the Mg-Ag-In compound Mg5AgIn4 (P4/mmm, no. 123) was studied in r²SCAN, where its elastic tensor component C11 equals 67.5 GPa, its elastic tensor component C12 equals 30.5 GPa, its elastic tensor component C13 equals 49.6 GPa, its elastic tensor component C33 equals 54.9 GPa, its elastic tensor component C44 equals 16.2 GPa and its elastic tensor component C66 equals 27.4 GPa.